Compound  System  Theory  Remark  Ea,app (from the gas-phase reactant) [eV]
CH3CH2OH* → CH3CHOH* + H* on Mo(110) precovered with 10.7 CO/nm²  surface cell area 1.12 nm²  RPBE//rev-vdW-DF2  -  2.80
reaction Ru(PhEt)(chd)* → Ru(cyclo[C(CHCH3)CHCHCHCHCH])(chd)* + H* on Ru(0001) precovered with 7.5 CO per nm²  1.59 nm² cell, PhEt: ethylbenzene, chd: 1,3-cyclohexadiene  r2SCAN+rVV10//rev-vdW-DF2  the same calculation in rev-vdW-DF2 missed its lab check on clean surfaces' barriers; the barrier may be too high, as the path starts above the reactants' lowest state; any barrier to entering the layer is left out  -1.77
*HCN → *CH + *N on Ir(111) predosed with nitrogen to 3.9 atoms nm⁻²  surface cell area 1.03 nm²  r2SCAN+rVV10//rev-vdW-DF2  the same calculation in rev-vdW-DF2 missed its lab check on clean surfaces' barriers; the barrier may be too high, as the path starts above the reactants' lowest state; the layer rearranges into a higher form than its reference, and a lower one may exist; any barrier to entering the layer is left out  0.07
reaction Rh(C2H4)2(acac)* → Rh(C2H4)2* + acac* on Rh(111) precovered with 11.4 Al per nm²  1.57 nm² cell, acac: acetylacetonate  RPBE//rev-vdW-DF2  the layer has a lower arrangement that the search missed; the surface itself rearranges; the search may have missed a lower arrangement of the layer  -1.90